The (100) surface plane of ordered Ni2Ge0.5Si0.5 (Pmn2_1) (5.6 Å thick layer) was studied in PBEsol, where its surface energy σ equals 2.0 J m⁻².

Within PBE, the (11-20) surface plane of HfMoFe2Sb2 (R3m) (6.3 Å thick layer) (remark: doubtful: it includes the strain energy of another functional's geometry) is found to have a surface energy σ of 1.8 J m⁻².

The (110) surface plane of CrAu4 (I4/m) (4.6 Å thick layer) was studied in r²SCAN (remark: doubtful: it includes the strain energy of another functional's geometry), where its surface energy σ equals 1.1 J m⁻².

Within PET-OMat-S (machine-learned potential), the (010) surface plane of LaLuY2O6 (Cm) (3.6 Å thick layer) is found to have a surface energy σ of 1.0 J m⁻².

The (100) surface plane of Zn4Se2TeS (I-42m) (5.7 Å thick layer) was studied in r²SCAN, where its surface energy σ equals 0.4 J m⁻².

Within PET-OMAD-S (machine-learned potential), the (010) surface plane of α-Bi2Pd (C2/m) (6.5 Å thick layer) is found to have a surface energy σ of 0.6 J m⁻².

Within PBE+D3, the (110) surface of zinc-blende InSb (F-43m) (7.0 Å film) (remark: doubtful: it includes the strain energy of another functional's geometry) is found to have a surface energy σ of 0.5 J m⁻².

Within r²SCAN, the (110) surface plane of BaMg2Tl (Fm-3m) (8.1 Å thick layer) (remark: doubtful: it includes the strain energy of another functional's geometry) is found to have a surface energy σ of 0.4 J m⁻².

Within PW91, the (10-10) surface plane of wurtzite zinc telluride (P6_3mc) (15.1 Å thick layer) (remark: doubtful: it includes the strain energy of another functional's geometry) is found to have a surface energy σ of 0.2 J m⁻². In experiments on ZnTe (F-43m), the surface energy is 0.56 J/m² ((110) face, fracture energy, fracture experiments).

The (001) surface plane of rutile magnesium fluoride (P4_2/mnm) (4.6 Å thick layer) was studied in PET-MAD-S 1.6 (machine-learned potential), where its surface energy σ equals 1.3 J m⁻².

Within RPBE, the (010) surface of NbVO5 (Cm) (3.7 Å film) (remark: doubtful: it includes the strain energy of another functional's geometry) is found to have a surface energy σ of 0.3 J m⁻².

Within PBE, the (11-20) surface plane of NiZnInSb (P3m1) (4.2 Å thick layer) is found to have a surface energy σ of 0.7 J m⁻².

The (100) surface plane of ordered ZnS0.8Se0.2 (Imm2) (5.7 Å thick layer) was studied in PBEsol, where its surface energy σ equals 0.5 J m⁻².

The (10-10) surface of NbCu (P63/mmc) (13.8 Å film) was studied in PBE (remark: doubtful: it includes the strain energy of another functional's geometry), where its surface energy σ equals 1.2 J m⁻².

The (100) surface of tetragonal CsO2 (I4/mmm) (4.5 Å film) was studied in optB86b-vdW (remark: doubtful: it includes the strain energy of another functional's geometry), where its surface energy σ equals 0.3 J m⁻².

Within PBE, the (100) surface plane of ordered AgBr0.5I0.5 (C2/m) (19.2 Å thick layer) (remark: doubtful: the cells may differ in a second way, such as a distortion that only some of them made, so their differences needn't come from the stated change) is found to have a surface energy σ of 0.0 J m⁻².